Cl-precovered Ru(0001) (6.9 Cl per nm²) with adsorbed NH₃ (1.02 nm² surface supercell) was studied in optB88-vdW//rev-vdW-DF2 (remark: the same calculation in rev-vdW-DF2 missed its lab check on clean surfaces), where its adsorption energy (negative values indicate binding) equals -1.19 eV and its change in adsorption energy relative to the clean surface (positive = weaker binding) equals -0.02 eV. SiHCl₃ on Co/Si-terminated CoSi(100) at an initial Co adatom coverage of 20.5 × 10¹⁴ cm⁻² (1.17 nm² surface supercell) was studied in rev-vdW-DF2 (remark: this method missed its lab check on clean surfaces; it may split as it lands), where its adsorption energy (negative values indicate binding) equals -0.68 eV.